DFT results

| compound | space group | system | method | remark | result |
|---|---|---|---|---|---|
| monoclinic Sr₂MnMoO₆ (010) | - | terminated by O over O | r²SCAN+U | - | offset of occupied surface levels above the VB edge 0.34 eV; mean in-plane tensile surface stress 0.5 N/m |
| Ag1 Ga1 Se3 Zn1 (010) | Cm | terminated by Ag1 Ga1 Se3 Zn1 over Ag1 Ga1 Se3 Zn1, from the bulk band edges | r²SCAN+rVV10 | - | electron affinity 4.74 eV |
| Ag1 La1 S1 Te1 (0001) | R-3m | terminated by Ag over Te | r²SCAN+rVV10 | - | surface energy 0.38 J/m2 |
| CaAl2SiO6 | Cc | P on Si's site, in the growth that favours it most | r²SCAN with HSE06 band edges | - | formation energy E_f of the defect with charge +1 for a Fermi level at the top of the valence band -2.33 eV; formation energy E_f of the defect with charge 0 for a Fermi level at the top of the valence band 3.22 eV; formation energy E_f of the defect with charge -1 for a Fermi level at the top of the valence band 7.08 eV |
| polar orthorhombic HfO₂ | Pca2₁ | (Sc_Hf–Y_Hf) defect complex | HSE | the host may rearrange around Sc_Hf–Y_Hf(0) | metastable (0/−) thermodynamic transition level above the valence band edge 1.10 eV; metastable (0/−) thermodynamic transition level below the conduction band edge 4.99 eV |
| Ca1 Ge2 Mn2 | I4/mmm | neutral V_Ca defect, Ca-rich growth conditions | r²SCAN | - | E_form 3.26 eV |
| Sb3O4F | P21/c | - | r²SCAN | - | V/N 17.4 Å^3/atom |
| La3 Mg4 Zn4 (100) | Immm | terminated by La3 Mg4 Zn4 over La3 Mg4 Zn4 | r²SCAN | - | work function Φ 3.26 eV |